{"formula": "Fe2PtPd(110) surface", "sg": "Pmmm, #47", "case": "slab thickness = 6.5 Å", "xc": "PBE", "workfunction [eV]": 4.82}
{"formula": "AuCuSn2(11-20) surface", "sg": "P-3m1, #164", "case": "slab thickness = 4.2 Å", "xc": "PBE", "workfunction [eV]": 4.33}
{"formula": "HfVS4", "sg": "P2/m", "case": "sheet, 2 layers", "xc": "PBE+D3(BJ)", "workfunction [eV]": 5.86}
{"formula": "Bi2Se3", "case": "substitutional Cl on the Se site (Cl(Se)) (6-fold site) in a sheet, +1% in-plane biaxial strain, 8.33% Cl doping", "xc": "HSE06", "workfunction [eV]": 4.51}
{"formula": "HfCoSi", "sg": "F-43m", "case": "(110) surface, 4.1 Å film", "xc": "r2SCAN+rVV10", "workfunction [eV]": 3.61}
{"formula": "TiTaAl4(010) surface", "sg": "Amm2, #38", "case": "slab thickness = 5.9 Å", "xc": "PBE", "workfunction [eV]": 4.29}
{"formula": "V", "sg": "Im-3m", "case": "(110) surface, 4.2 Å film", "xc": "PBEsol", "workfunction [eV]": 4.76, "measured": "V (bcc, Im-3m): work function = 4.3 eV (photoelectric emission)"}
{"formula": "VTaC2", "sg": "R-3m", "case": "(11-20) surface, 4.6 Å film", "xc": "PBE", "workfunction [eV]": 4.17}
{"formula": "FeSb2", "case": "(010)-oriented slab, ≈10 Å thick, Sb → Sn substitution at the outermost Sb sites", "xc": "PBE", "workfunction [eV]": 4.12}
{"formula": "MoSeTe", "sg": "R3m", "case": "sheet, 5 layers", "xc": "PBE+D3(BJ)", "remark": "doubtful", "workfunction [eV]": 5.27}
{"formula": "SnSb(100) surface", "sg": "I-4m2, #119", "case": "slab thickness = 6.1 Å", "xc": "optB88-vdW", "workfunction [eV]": 3.99}
{"formula": "ZnBi", "sg": "Pbca", "case": "(010) surface, 12.2 Å film", "xc": "PBE", "workfunction [eV]": 4.06}
{"formula": "ZrTiC2(11-20) surface", "sg": "R-3m, #166", "case": "slab thickness = 6.4 Å", "xc": "r²SCAN", "workfunction [eV]": 3.30}
{"formula": "Ni2SiGe(010) surface", "sg": "Pmc21, #26", "case": "slab thickness = 11.3 Å", "xc": "rev-vdW-DF2", "workfunction [eV]": 4.59}
{"formula": "Ga2PAs(001) surface", "sg": "C2/m, #12", "case": "slab thickness = 20.0 Å", "xc": "LDA", "workfunction [eV]": 4.66}
{"formula": "Sc2In(11-20) surface", "sg": "P63/mmc, #194", "case": "slab thickness = 5.1 Å", "xc": "PBE", "workfunction [eV]": 3.55}
{"formula": "Al3Co(111) surface", "sg": "Pm-3m, #221", "case": "slab thickness = 4.3 Å", "xc": "LDA", "workfunction [eV]": 4.66}
{"formula": "RuNiSi4(101) surface", "sg": "P4/mmm, #123", "case": "slab thickness = 9.5 Å", "xc": "PBEsol", "workfunction [eV]": 5.03}
{"formula": "HfNiSi2(100) surface", "sg": "Pmn21, #31", "case": "slab thickness = 3.9 Å", "xc": "PBEsol", "remark": "doubtful", "workfunction [eV]": 4.34}
{"formula": "NiCuAl(010) surface", "sg": "Imm2, #44", "case": "slab thickness = 9.8 Å", "xc": "PBEsol", "workfunction [eV]": 4.60}
{"formula": "PtNiSi2(010) surface", "sg": "Pmc21, #26", "case": "slab thickness = 11.7 Å", "xc": "PBEsol", "workfunction [eV]": 4.68}
{"formula": "Ni3TeP3Cl3", "sg": "R3, #146", "case": "2D sheet, layer count 1", "xc": "PBE+D3(BJ)", "remark": "doubtful", "workfunction [eV]": 4.26}
{"formula": "PdNi5", "sg": "P2/m", "case": "(001) surface, 6.1 Å film", "xc": "r²SCAN", "workfunction [eV]": 4.82}
{"formula": "WMoC2S2(010) surface", "sg": "Cm, #8", "case": "slab thickness = 5.6 Å", "xc": "LDA", "workfunction [eV]": 5.52}